According to r2SCAN ΔSCF, Zr-site Tc in monoclinic zirconium dioxide (charge +3, atom: O with 1 Tc at 1.79 Å and 2 Zr at 2.31 to 2.36 Å, 1.8 Å from the defect) (remark: such values missed their lab check) has an initial-state contribution to the O 1s core-level shift relative to the same site in the perfect crystal of 2.80 eV.

At the PBEsol ΔSCF on HSE06 geometries level, an O atom (bonded to 2 Si at 1.62 to 1.64 Å with an angle of 133°; 2.6 Å from the defect's centre; 1.5 Å into the amorphous SiO2 from the interface) at interstitial H (charge 0; spin moment 1 μB; 0.1 Å into the Si from the interface) in a stack of SiO2/Si(001) (model 2) (remark: atoms' shifts narrowly missed their lab check; one small model of the interface) shows an O 1s binding energy shift due to initial-state effects, relative to the line averaged over the interior of the amorphous SiO2 before the defect is introduced of 0.18 eV and an O 1s CLS, screening part (ref. mean line inside defect-free a-SiO2) of -0.79 eV.

According to r2SCAN ΔSCF on r2SCAN+rVV10 geometries, an O atom (in Cl2HO3Si; bonded to 2 O) of the adsorbed product of the step O-SiHCl2* + O3 → O-SiCl2(OOOH)* (earlier: SiHCl3 binds at O-H and loses Cl as HCl) on (101) surface of α-cristobalite SiO2 with a single-silanol density of 4.9 nm⁻² (coverage 0.61 × 10¹⁴ cm⁻²) (remark: not checked against measurements; the product may have lower forms) has an initial-state part of the O 1s shift (relative to O bonded to 2 O in gaseous O3) of -4.20 eV.

At the r2SCAN ΔSCF on r2SCAN+rVV10 geometries level, an O atom (bonded to O, and to O of the surface) of intact adsorbed O3 on bare, unpassivated (001) surface of the monoclinic polymorph of HfO2 (coverage 0.95 × 10¹⁴ cm⁻²) (remark: its lab check passed, but had no case like this; the surface is metastable, as it has a lower form; at best metastable, as a reacted form is lower; a bond of the surface opens) shows a ΔBE_initial(O 1s) vs. substrate peak of 4.16 eV.

At the PBEsol ΔSCF on HSE06 geometries level, an O atom (bonded to 1 H at 0.98 Å and 2 Al at 1.84 to 1.90 Å; bonded to the added H; 1.7 Å into the amorphous Al2O3 from the interface) at W on In's site with added H (charge +3; spin moment 1 μB; at the interface) in a stack of amorphous Al2O3 on the (001) surface of bixbyite In2O3 (remark: atoms' shifts narrowly missed their lab check; one small model of the interface; includes a wider rearrangement of the stack) shows an initial-state O 1s binding energy shift relative to the same atom in the defect-free structure of 2.34 eV and a contribution of final-state screening to the oxygen 1s XPS shift compared with the same atom without the defect of 0.39 eV.

At the r2SCAN ΔSCF on r2SCAN+rVV10 geometries level, an O atom (in C11H10Co2O5; bonded to C; O-C 1.14 Å) of the adsorbed product of the step CCTBA → CO* + C11H10Co2O5* (CCTBA dissociates at its Co-C bond) on bare (0001)-oriented cobalt surface (coverage 1.19 × 10¹⁴ cm⁻²) (remark: not checked against measurements; the product may have lower forms) shows an initial-state part of the O 1s shift (relative to O bonded to C in gaseous CCTBA, after adding the adsorbate-free surface's work function) of 0.17 eV.

At the r2SCAN ΔSCF on r2SCAN+rVV10 geometries level, an O atom (in O2; bonded to O) of reacted O3 (split into O (on N) and O2 (on Si)) on a-Si3N4 with 4.3 F/nm² and 4.3 NH/nm² (coverage 0.86 × 10¹⁴ cm⁻²) (remark: not checked against measurements; one small patch, and a learned potential made the glass; the surface is metastable, as it has a lower form; other products may be lower) shows an initial-state part of the O 1s shift (relative to O bonded to 2 O in gaseous O3) of -7.01 eV.

At the PBEsol ΔSCF on HSE06 geometries level, an O atom (bonded to 1 Ga at 1.89 Å, 1 W at 1.90 Å and 1 In at 2.22 Å; bonded to the added W; 6.3 Å into the amorphous InGaZnO4 from the other interface) at W on Ga's site with added H (charge +3; spin moment 1 μB; 6.8 Å into the amorphous InGaZnO4 from the interface) in a stack of amorphous InGaZnO4 with an amorphous SiO2 overlayer (remark: atoms' shifts narrowly missed their lab check; one small model of the interface; includes a wider rearrangement of the stack; an unsure alignment) shows an initial-state O 1s binding energy shift relative to the same atom in the defect-free structure of 1.72 eV and a contribution of final-state screening to the oxygen 1s XPS shift compared with the same atom without the defect of -0.48 eV.